{"formula": "I4/mcm Ta2B(101) on Pnma YScO3(001)", "xc": "r2SCAN+rVV10 with HSE06 band edges", "remark": "this method failed a lab check: a barrier's change between two metals on one substrate", "electron barrier [eV]": 2.56, "hole barrier [eV]": 3.74}
{"formula": "P4/nmm LaOCl(001)/Pnma Sb2Se3(100) heterostructure, lattice match 2", "xc": "r2SCAN+rVV10 with HSE06 band edges", "valence offset (film less substrate) [eV]": -2.38, "conduction offset (film less substrate) [eV]": 1.88}
{"formula": "Nb2CS2–1L-InSe interface", "xc": "r2SCAN+rVV10 with HSE06 band edges", "remark": "this method failed a lab check: a barrier's change between two contacts, against spectra", "electron barrier [eV]": 1.57, "hole barrier [eV]": 0.842}
{"formula": "P4/mbm V3B2(100)/P42/mnm MgSb2O6(001) interface", "xc": "r2SCAN+rVV10", "remark": "this method failed a lab check: work of separation", "work of separation [J/m²]": 5.01}